{"formula": "a free-standing (101) film of 5 cation layers cut from tetragonal (P42/nmc) ZrO2", "case": "indexed on a 3.6 × 3.6 × 5.2 Å cell, bare", "xc": "r²SCAN+rVV10", "remark": "not checked against measurements", "specific surface energy (mean of both faces) [J m-2]": 1.5, "ΔE_tot w.r.t. the bulk P21/c phase [meV per cation]": 475.5, "energy of the parent bulk crystal relative to the bulk monoclinic (P21/c) phase [meV per cation]": 60.9, "absolute electrostatic potential energy difference between the vacuum regions on either side of the slab [eV]": 0.00}
{"formula": "Pbcn Hf0.5Zr0.5O2 (110) slab in vacuum (6 cation layers)", "case": "indexed on a 5.0 × 5.7 × 5.2 Å cell, Hf and Zr in alternate planes, bare", "xc": "LDA on r²SCAN+rVV10 geometries", "remark": "not checked against measurements", "specific surface energy (mean of both faces) [J m-2]": 1.6, "ΔE_tot w.r.t. the bulk P21/c phase [meV per cation]": 514.5, "energy of the parent bulk crystal relative to the bulk monoclinic (P21/c) phase [meV per cation]": 194.3, "absolute electrostatic potential energy difference between the vacuum regions on either side of the slab [eV]": 0.01}
{"formula": "a free-standing (100) film of 6 cation layers cut from antipolar orthorhombic (Pbca) HfO2", "case": "indexed on a 10.0 × 5.2 × 5.0 Å cell, with 1 × (O added as a peroxide) on each face per 26 Å² cell", "xc": "one-shot HSE06 on r²SCAN+rVV10 orbitals and geometries", "remark": "not checked against measurements", "specific surface energy (mean of both faces, relative to the crystal and free O2 at 0 K) [J m-2]": 2.1, "energy with respect to the bulk monoclinic (P21/c) phase and isolated O2 at 0 K [meV per cation]": 633.3, "energy of the parent bulk crystal relative to the bulk monoclinic (P21/c) phase [meV per cation]": 56.9, "E_ads per O bound as peroxide (vs. bare film + O2, negative if favorable) [eV]": 0.245, "IP − IP_bare (each from the bulk valence band edge and averaged over both faces) [eV]": -0.04}